First-principles data

ZrTi3Si3Ge (Pm) (+1.8% shear strain between [100] and [010]) was studied in PET-MAD-S 1.6 (machine-learned potential), where its energy difference ΔE with respect to the unstrained lattice equals 1.081 meV per atom and its shear stress τ equals 1.266 GPa.
C$_{12}$H$_8$N$_2$Te$_4$ (P-1, No. 2) (at 2 GPa) was studied in r²SCAN+D3(BJ), where its cell volume per atom equals 12 Å³/atom.
Ta3WO8 (I4/mmm) was studied in DFT (r2SCAN), where its DOS within ~0.4 eV of E$_F$ equals 1.034 states/eV per atom.
Within DFT (PBEsol), BaSrMg$_2$Si$_2$ (P4mm, No. 99) (-2.4% uniaxial strain along [100]) is found to have a DOS within ~0.2 eV of E$_F$ of 0.105 states/eV per atom, an energy difference ΔE with respect to the unstrained lattice of 3.757 meV per atom and a σ$_{uniaxial}$ (tensile > 0) of -1.904 GPa.
W$_2$ZrPd$_4$Ge$_2$Si$_2$ (Immm, No. 71) was studied in PET-OMat-S (machine-learned potential), where its bulk modulus B$_0$ equals 176 GPa.
Within rev-vdW-DF2, HfZrNb2N4 (P3m1) (on the lattice of HfZrRu2N4) is found to have a DOS within ~0.2 eV of E$_F$ of 0.430 states/eV per atom.
Within PET-MAD-S 1.6 (machine-learned potential), Cd$_2$SnSSe$_2$ (P-3m1, No. 164) is found to have an E$_{form}$ of -0.6 eV/atom.
Mn3P (Cmcm) (-1.6% uniaxial strain along [010]) was studied in DFT (PBEsol), where its length of lattice vector a equals 3.469 angstrom, its b-axis length equals 14.59 angstrom, its c-axis length equals 3.472 angstrom, its density ρ equals 7.401 g/cm³, its average nearest-neighbor distance ⟨d$_{NN}$⟩ equals 2.244 angstrom and its distance from manganese to the closest atom in its first coordination shell equals 2.195 angstrom. In the lab, unstrained Mn3P (I-4) shows a density of 6.698 g/cm³ (X-ray).